Calculated properties

thermal ALD of Ru on Ru(0001) from Ru(CH2CHCHCH2)(CO)3, then NH3 (doses: 10 Pa for 2 s then 100 Pa for 10 s, with 5 s purges) was studied in a mean-field microkinetic model on rev-vdW-DF2 (worse than guessing on published processes) (remark: this model missed its lab check; the precursor already loosens a ligand as it lands; the model has no sink for the precursor's carbon, so any that stays limits growth; self-limited growth, with solid C favoured), where its net Ru growth per cycle (400 °C) equals 0.46 atoms/nm².